Crystal & System & Theory & Remark & E$_{TS}$ − E$_{IS}$ without zero-point energy [eV] \\
\hline
outward transport of phosphorus atoms at the Mo$_3$Si (110) facet terminated by silicon & 1.5 P atoms/nm², from its most stable site up to 2.15 Å deep to that on the surface & r2SCAN+rVV10 on rescaled rev-vdW-DF2 geometries & not checked against measurements; a host atom moved far off its site; metastable, as a structure with a displaced host atom lies lower; the saddle leads to a state with a displaced host atom; not the effective barrier, as the route passes a lower minimum that would trap the atom & 0.19 \\
phosphorus outdiffusion at the molybdenum (110) surface & 1.8 P atoms/nm², from its most stable site up to 2.15 Å deep to that on the surface & RPBE on rescaled rev-vdW-DF2 geometries & not checked against measurements; metastable, as a structure with a displaced host atom lies over 1 eV lower; the saddle leads to a state with a displaced host atom; not the effective barrier, as the route passes a lower minimum that would trap the atom & 0.00 \\
O in-diffusion at Si/Ti-terminated TiSi(210) & axes b < c < a, the most weakly bound atom of an adsorbed layer of 5.1 O atoms/nm² (5 per cell), with the others left on the surface, from its most stable site up to 2.15 Å deep to that 2.15 to 4.3 Å deep & RPBE on rescaled rev-vdW-DF2 geometries & not checked against measurements; not the effective barrier, as the route passes a lower minimum that would trap the atom & 1.29 \\
inward hopping of F at the Si termination of TaSi$_2$(10$\bar{1}$2) & the most weakly bound atom of an adsorbed layer of 4.9 F atoms/nm² (5 per cell), with the others left on the surface, from its most stable site up to 2.15 Å deep to that 2.15 to 4.3 Å deep & RPBE on rescaled rev-vdW-DF2 geometries & not checked against measurements; a host atom moved far off its site; a lower route may have been missed; the saddle leads to a state with a displaced host atom; not the effective barrier, as the route passes a lower minimum that would trap the atom & 1.04 \\
outward N diffusion at CoSi(100) (Co/Si termination) & the most weakly bound atom of an adsorbed layer of 5.1 N atoms/nm² (4 per cell), with the others left on the surface, from its most stable site 2.15 to 4.3 Å deep to that up to 2.15 Å deep & BEEF-vdW on rescaled rev-vdW-DF2 geometries & not checked against measurements; the saddle leads to a state with another adatom moved; not the effective barrier, as the route passes a lower minimum that would trap the atom & 0.94 \\